Si-doped (10-13)[1-210] symmetric tilt GB in hcp Ru, substituting on the most open Ru site, one solute atom per 0.67 nm² / DFT-r2SCAN (remark: this method missed its lab check) / segregation energy from a substitutional site in bulk Ru (negative if bound): -0.10 eV
interfacial Co in the Ru(0001)/β-Si3N4(0001) coincidence-lattice supercell, one solute atom per 1.58 nm², matched at 25:3 surface cells, rotated by 30°, Si3N4 strained by 2.6% and 2.6% / RPBE (remark: not checked against measurements; an idealized interface, with no sites tried inside the Si3N4) / segregation energy from a substitutional site in bulk Ru (negative if bound) (most stable site): -0.65 eV
P at the Ru(0001)/TiN(111) coincidence interface with Ti-terminated TiN, substituting for Ru 1.2 Å from the interface plane, one solute atom per 1.01 nm², matched at 16:13 surface cells, rotated by 13.9°, TiN strained by 0.3% and 0.3% / DFT-r2SCAN (remark: not checked against measurements; an idealized interface, with no sites tried inside the TiN) / segregation energy from a substitutional site in bulk Ru (negative if bound): -1.39 eV